First-principles data

## MoSSe, sheet
DFT (PBEsol) results
remark: doubtful
CBM depth below vacuum: 3.94 eV